Calculated properties

tetragonal BaMgIn3 (I-4m2), -1.5% [100] uniaxial strain; DFT-PBEsol; D(E) averaged from about 0.2 eV below to about 0.2 eV above EF 0.312 states/eV per atom; strain energy 1.449 meV atom⁻¹; σ (uniaxial, tension positive) -0.934 GPa
Cu2HgGeSe3Te (Cm), +1.2% uniaxial strain along [010]; DFT-PBEsol; D(E) averaged from about 0.2 eV below to about 0.2 eV above EF 0.073 states/eV per atom; strain energy 0.642 meV atom⁻¹; σ (uniaxial, tension positive) 0.694 GPa
trigonal SnPtS3Te (P3m1), +1.6% [11-20] uniaxial strain, lateral dimensions fixed; rev-vdW-DF2; D(E) averaged from about 0.2 eV below to about 0.2 eV above EF 0.383 states/eV per atom; strain energy 1.438 meV atom⁻¹; σ (uniaxial, tension positive) 1.530 GPa
cubic ordered Sn0.5Ge0.5 (F-43m); AM05; D(E) averaged from about 0.2 eV below to about 0.2 eV above EF 0.043 states/eV per atom; relative total energy (P21 phase taken as zero) -74.91 meV atom⁻¹
monoclinic Ag2Te2Se (C2/m), ε_biax = -1.5% in the (001) plane; DFT (LDA); D(E) averaged from about 0.2 eV below to about 0.2 eV above EF 0.528 states/eV per atom
trigonal HfTaSnTe6 (P3m1), +2% [11-20] uniaxial strain; r2SCAN+D3(BJ); D(E) averaged from about 0.2 eV below to about 0.2 eV above EF 0.423 states/eV per atom; strain energy 2.503 meV atom⁻¹; σ (uniaxial, tension positive) 1.319 GPa
tetragonal YAuZn2Ge (I4mm); PBEsol+SOC; D(E) averaged from about 0.2 eV below to about 0.2 eV above EF 0.301 states/eV per atom
cubic MnNi7 (Fm-3m), at 4 GPa; DFT (LDA); D(E) averaged from about 0.2 eV below to about 0.2 eV above EF 1.480 states/eV per atom; degree of spin polarisation around EF -38.41 %; largest atomic spin magnetic moment 2.784 μ_B